| Crystal | Symmetry | Theory | E_form [eV/atom] |
|---|---|---|---|
| trigonal Mg10N | P-3m1 | r²SCAN | -0.14 |
| orthorhombic Ba6Gd2Te3O18 | Immm | r²SCAN | -2.62 |
| orthorhombic Sr3PdO4 | Pnma | r2SCAN+rVV10 | -2.43 |
| cubic PtSbSe | P213 | LDA | -0.46 |
| rhombohedral GeAs4 | R-3m | rev-vdW-DF2 | 0.11 |
| orthorhombic TaRuSi | Pnma | optB86b-vdW | -0.63 |
| tetragonal HgCd2 | I4/mmm | r2SCAN+rVV10 | -0.01 |
| HgZn10Pb | I41/amd | r²SCAN | 0.04 |